Simulation summary

We ran DFT-PBE on rhombohedral Y3GdS6 (R3, #146) and found that its maximum magnetic moment on an individual atom is 6.88 μ_B, its spontaneous magnetization is 0.32 T and its energy of the lowest non-ferromagnetic order relative to the ferromagnetic state is 0.0 meV per magnetic atom.